First-principles data

| Compound | Space group | System | Theory | Remark | Result |
|---|---|---|---|---|---|
| Y₅MnGa₃ | P6₃/mcm | - | r²SCAN | - | bulk modulus 61 GPa |
| double perovskite Ba₂CdTeO₆ | - | - | r²SCAN | - | net magnetic moment 0.00 μB/atom |
| trigonal GeSb₂Te₄ | - | - | r2SCAN+D4 | - | net magnetic moment 0.00 μB/atom |
| Mg₂NiW₂TeO₁₂(0 1 0) slab | P2/c | - | r²SCAN | - | ionization energy 6.61 eV |
| Tl2Zn2Mo3O12 | P213 | - | HSE | - | computed band gap 5.14 eV |
| PbGa₂S₄ | Fddd | zinc atom occupying a gallium lattice site (ZnGa) | the study of a defect (r2SCAN+rVV10, against HSE06's band edges) | - | defect's formation energy in mid-gap, under the growth that favours it 0.09 eV |
| Co2NiCuAl6 | P3m1 | - | r²SCAN | - | bulk modulus 142 GPa |
| Ti₁₃W₂O₃₂ | C2 | - | DD-r2SCANH with spin-orbit coupling | - | computed band gap 2.80 eV |
| CaBe₂N₂ | I4/mcm | - | r²SCAN | - | volume 10.6 Å³/atom |
| WSi₂O₇ | P42₁2 | - | r²SCAN | - | volume 15.0 Å³/atom |
| Cu₃Ge₂Nb₂O₁₂(0 1 1) slab | P1 | - | r2SCAN+U | may be polar | surface energy 0.99 J/m2 |
| Ta₃V₁₀S₂₅ | P-3m1 | - | r²SCAN | - | net magnetic moment 0.32 μB/atom |
| RhZn2Ga | Cmme | (011) surface | r2SCAN+rVV10 | - | work function 4.72 eV |
| K8H2(OH) | P4/nmm | - | r2SCAN+rVV10 | - | largest atomic moment 0.02 μB; magnetisation 0.01 T; size of the spin polarisation at Fermi level 7 % |
| BaCa₆Bi₂SiO₆ | Cmcm | - | HSE | - | computed least direct gap 1.72 eV |
| LaPtCd₂(0 1 0) slab | Cmcm | - | r2SCAN+rVV10 | - | surface energy 1.24 J/m2 |
| Hf₁₂O₂₃ | P1 | no spin | r²SCAN | - | formation energy -3.72 eV/atom |
| CuAlSnS₄(1 1 2) slab | I-4 | - | r²SCAN | - | surface energy 0.59 J/m2 |
| KBa₇Bi₃Te₃(3-2-12) slab | R3 | - | r2SCAN+rVV10 | may be polar | surface energy 0.59 J/m2 |
| BaThAlAs3 | Pnma | - | r2SCANh | - | net magnetic moment 0.00 μB/atom |
| Mg₁₁GeTe₈Se₄ | P1 | - | HSEsol | - | computed band gap 2.04 eV |
| NbPd₁₇Au₇Zn₁₁Al₁₂ | P3m1 | - | r²SCAN | - | largest atomic moment 0.71 μB; magnetisation 0.00 T; size of the spin polarisation at Fermi level 0.00 %; lead of parallel spins over the best other order -11 meV per magnetic atom |
| YAlSb | P4/nmm | - | r²SCAN | - | formation energy -0.63 eV/atom |
| Hf₂N₂Te | P2₁/m | - | r²SCAN | - | volume 18.1 Å³/atom |
| Sc₁₁ThN₁₂ | P4/mmm | - | r²SCAN | - | density 5.13 g/cm³; energy above competing phases 67 meV/atom; cohesive energy 6.56 eV/atom; states at Fermi level 0.09 per eV per atom |
| Be₂TiO₄(21-31) slab | R-3 | - | r²SCAN | - | ionization energy 7.77 eV |
| ZrSn2O4 | P21/c | - | HSE | - | computed least direct gap 1.40 eV |
| CdGa2SiP4 | I-42m | (102) surface | r²SCAN | - | ionization energy 5.62 eV |
| Li₂UW₂O₁₀ | P-1 | - | r²SCAN | - | shear modulus 22 GPa; Young's modulus 53 GPa |
| KAgTeS₃ | P2₁/c | - | r2SCAN+rVV10 | - | formation energy -0.49 eV/atom |
| Ca₃YSn₈P₈ | R-3m | - | r²SCAN | - | formation energy -0.57 eV/atom |
| Ba₃TeO₆ | P-1 | - | HSE | - | net magnetic moment 0.00 μB/atom |